Relaxed structures from a DFT study of the gas-phase abstraction Cu(Me-amd) + OH → Cu(CH3NC(CH2)NCH3) + H2O; Me-amd: N,N'-dimethylacetamidinate

They can include metastable forms and fragments. Learned potentials proposed many of the starting structures.

The reactants' complex (4 C, 1 Cu, 10 H, 2 N and 1 O atoms, doublet), relaxed in ωB97X-D3(BJ):
18
pbc="F F F"
Cu 0.515 1.537 1.168
C -0.929 -1.267 1.864
H -0.863 -1.015 2.932
H -0.559 -2.302 1.75
H -2 -1.253 1.586
N -0.139 -0.321 1.111
C 0.018 -0.347 -0.204
C -0.489 -1.421 -1.125
H -1.316 -1.023 -1.736
H -0.852 -2.297 -0.574
H 0.307 -1.735 -1.816
N 0.667 0.733 -0.618
C 0.835 1.075 -2.011
H 1.441 1.988 -2.088
H 1.363 0.281 -2.57
H -0.126 1.267 -2.526
O 0.651 2.994 2.186
H 1.476 3.105 2.671
